Computed values

At the HSE06 level, a carbon-on-oxygen substitution in monoclinic HfO2 (O site with 3 Hf ligands, mean bond length 2.08 Å, net spin moment 0 μB when the charge is +6 and 1 μB when it is +5) (remark: it has rearranged away from the named sites; one charge is never the lowest (negative U); an unsure charge correction; the host also self-traps holes; such energies were too low in their lab check) shows a vertical emission energy for radiative hole capture at charge state +5 of 0.58 eV and a vertical excitation energy from the VBM to the defect level, initial charge state +6 of 4.41 eV.